Calculated properties

TiRu in Pm-3m, substitutional Ni on the Ru site (NiRu), rich limits from the elemental reference phases or the onset of spontaneous vacancy formation, neglecting secondary compound phases by optB86b-vdW on r2SCAN geometries (remark: not checked against measurements) → dissolution energy of Ni from bulk Ni (Ru-rich) 1.06 eV, dissolution energy of Ni from bulk Ni (Ti-rich) -0.47 eV